Computed values

- Cd-substituted wurtzite ZnO (8.33% cation-site substitution), (0001)-oriented film at +1% epitaxial strain, biaxial, one Zn$_{44}$Cd$_{4}$O$_{48}$ special quasirandom structure, uniform switching through the hexagonal layered (h-BN-type) phase: DFT-r2SCAN (remark: not checked against measurements) polarization switching barrier 194.1 meV per formula unit, reaction energy of polarization switching, E$_{final}$ − E$_{initial}$, without dopant rearrangement 0.0 meV per formula unit, c-axis spontaneous polarization, half the polarization change on switching 78.4 μC/cm2
- MgZn$_{3}$Se$_{4}$ (P$\bar{4}$3m, #215), gold replacing magnesium (Au$_\text{Mg}$), atomically ordered alloy: DFT-r2SCAN (remark: the spin is unsure) number of unpaired electrons in the 0 charge state 1, number of unpaired electrons in the -1 charge state 0.0
- AlN(10-10), with one NH2 on each top Al and one H on each top N, reaction N-H* + N-AlCl2* → (N)2AlCl* + HCl (later ligand exchange; following N-H* + AlCl3 → N-AlCl2* + HCl; the grafted Al is bonded to one N and two NH2 of the surface), 0.93 nm² cell: rev-vdW-DF2//r2SCAN+rVV10 (remark: r2SCAN+rVV10 missed its lab check on barriers; may be largely strain; other bonds change too; the path ends above the lowest product, and the step's own rise may be far lower; the saddle may be that of another motion) overall reaction barrier, maximum energy rise from any state to a subsequent state, including product desorption 2.89 eV
- bare Al(111), ordered monolayer of the phosphonic acid C6H2F5O3P (R-PO(OH)2 → RPO3H* + ½ H2, R = pentafluorophenyl), 3.63 molecules per nm², 2 per cell: rev-vdW-DF2 (remark: this kind of calculation missed its lab check; such tilts were far too large) average inclination of the tails to the substrate normal 33 °
- amorphous multicomponent oxide with In, Ga and Zn cations in a mole ratio of 1:1:2, Zn atom (bonded to 5 O; 3.86 Å from the defect) at an O vacancy with one H 2.2 Å away (charge -1; as H on metal; the missing O was bonded to 2 Ga and 1 Zn; the metals nearest to the vacant site are Ga at 1.6 Å, Zn at 1.7 Å, Ga at 2.7 Å, Zn at 3.1 Å and Zn at 3.2 Å): DFT-r2SCAN (remark: such values missed their lab check; a learned potential made the glass; metals trap two of the electrons, and in HSE06 such forms are almost never as stable as charge +1; includes a lasting rearrangement of the glass) QCC C_Q for Zn-67 20.7 MHz, quadrupolar asymmetry 0.66
- sixfold-coordinated site on GaF$_{3}$(01$\bar{1}$2), ligand transfer F* + Hacac → acac* + HF, which hands acac to a top Ga atom (originally bonded to 6 F), 2.01 nm^2 surface supercell: r2SCAN+rVV10 product-state O-Ga distance between the atoms intended to bond 2.91 Å
- clean, distorted cubic TaN(100) surface, C atom (bonded to H, 2 C and Zr; one of 5 alike) of intact adsorbed ZrCp(NMe2)3, surface concentration Γ = 0.65 nm⁻²: PBEsol ΔSCF on r2SCAN+rVV10 geometries (remark: its lab check passed, but had no case like this; the thin slab distorts; the surface is metastable, as it has a lower form; the slab is probably too thin, so it may be 0.4 eV off; the hole is probably overscreened in this small cell; a charge-transfer final state, so the main line may lie higher) BE(C 1s) relative to the Fermi edge with single-line experimental calibration 285.36 eV
- entrance-channel complex of the gas-phase PtH(CH$_{3}$)(CO)$_{2}$ + AlH$_{3}$ → PtH$_{2}$(CO)$_{2}$ + AlH$_{2}$(CH$_{3}$) exchange reaction, spin multiplicity 1: r2SCAN-D4//ωB97X-D3(BJ) (remark: not checked against measurements) H(298 K) − ΣH(free reactants, 298 K) -47.1 kJ/mol